| formula | space group | theory | elastic constant (C44) [GPa] | elastic constant (C55) [GPa] | elastic constant (C66) [GPa] |
|---|---|---|---|---|---|
| YNi2Ga5 | Immm | DFT (r2SCAN) | 46.5 | 50.0 | 64.6 |